Calculated properties

- InZnScO4 [R3m], biaxially strained by +2.25% in the (11-20) plane: DFT (LDA) calculated Eg 1.5 eV
- disilicon dinitride oxide [Cmc21], 5 GPa: DFT-HSE06 calculated Eg 7.0 eV
- Mg2Zn2S3Se [P3m1], -0.8% biaxial strain in the (0001) plane: DFT-HSE06 calculated Eg 3.1 eV
- Al2Th3 [P4/mbm], +3% (001) biaxial strain, out-of-plane dimension fixed: DFT-r2SCAN calculated Eg 0.0 eV [measured: unstrained Al2Th3 (tetragonal, P4/mbm): band gap 0 eV (a metal, no gap)]
- AlGa2InTe4 [P3m1]: vdW-DF-cx calculated Eg 0.3 eV
- AlInB2N4 [Pm], biaxially strained by +3% in the (010) plane: DFT-r2SCAN calculated Eg 0.6 eV
- ordered Mg0.375Zn0.625O [Pm]: DFT-PBEsol calculated Eg 1.5 eV
- FeCo2CSn [P4/mmm], biaxially strained by +0.75% in the (001) plane: WC calculated Eg 0.0 eV